Compound & Symmetry & Case & Method & Result \\
\hline
Pb$_{2}$Hg$_{3}$S$_{5}$ & I$\bar{4}$m2, No. 119 & -2% (001) biaxial strain & PET-OMat-S (machine-learned potential) & V/N 30.1 Å³ per atom \\
HfNiSi$_{2}$ & P4/mmm, No. 123 & - & WC & min. optical phonon freq. at Γ (imag. as negative) -73.26 cm-1 \\
RuNiCo$_{2}$ & P4/mmm, No. 123 & - & DFT-PBEsol & formation energy per atom 0.15 eV per atom \\
magnesium monoxide (MgO) & - & free-standing 2D crystal & DFT-PBEsol & EA 1.99 eV \\